DFT results

[ωB97X-D3(BJ)] the gas-phase oxidative addition Rh(C2H4)(acac) + HF → RhH(C2H4)(acac)F, acac: acetylacetonate (remark: a species has a lower, rearranged form): Hirshfeld (stockholder) charge of rhodium in the product = 0.49 e
[ωB97X-D3(BJ)] gas-phase reaction between RhCl(CO)2 and GeH2 yielding the insertion product Rh(GeH2Cl)(CO)2 (remark: the bond is only partly broken in the product): Hirshfeld (stockholder) charge of rhodium in the product = 0.07 e, Hirshfeld (stockholder) charge of germanium in the product = 0.20 e